DFT results

We ran r²SCAN+rVV10 on La,Si-codoped polar orthorhombic (Pca2_1) HfO2 with La on 12.5% and Si on 6.25% of the cation sites and compensating vacancies on 3.12% of the O sites (0 GPa, Hf26La4Si2O62 quasirandom supercell, single configuration) and found that its mean Born effective charge of La is 4.28 e, its mean Born effective charge of Hf is 5.15 e, its mean Born effective charge of Si is 3.84 e and its mean Born effective charge of O is -2.56 e.